Simulation summary

monoclinic Y2CoRh2Ge (C2/m) by DFT-r2SCAN → mean nearest-neighbour (NN) distance of rhodium for a coordination number of 12 2.856 Å, mean nearest-neighbour (NN) distance of cobalt for a coordination number of 12 2.852 Å
Ba5SrSSe3Te2 (Cm) by vdW-DF-C09 (remark: doubtful: it includes the strain energy of another functional's geometry) → ΔEf -2.2 eV/atom
orthorhombic NbHfTaC3 (Imm2) by PET-OMAD-S (machine-learned potential) → Hill shear modulus 156.7 GPa, VRH Young's modulus 394.4 GPa, Voigt-Reuss-Hill Poisson ratio ν_VRH 0.259, longitudinal wave speed cL in a polycrystal 6.354 km s⁻¹, transverse elastic wave velocity in the polycrystal 3.625 km s⁻¹, θD from elastic constants 533.9 K
WO3 (P-421m), +0.75% biaxial strain in the (001) plane by DFT-PBEsol → a-axis lattice constant 7.632 Å, c lattice constant 3.834 Å, calculated density 6.896 g/cm³, nearest-neighbor distance averaged over all atoms 1.798 Å, smallest first-neighbour distance of tungsten 1.792 Å, longest W bond length in the first coordination shell 2.059 Å; vs experiment: unstrained WO3 (P21/c): density = 7.16 g/cm³ (crystalline, approximate)